DFT results

compound  symmetry  system  method  remark  specific surface energy [J m-2]
ZnRu2Si(110) slab  No. 123  film thickness 4.1 Å  DFT-PBE  doubtful: it includes the strain energy of another functional's geometry  1.97
ordered Hf0.5Ti0.5Si(100) slab  No. 31  film thickness 9.2 Å  vdW-DF-cx  doubtful: it includes the strain energy of another functional's geometry  2.27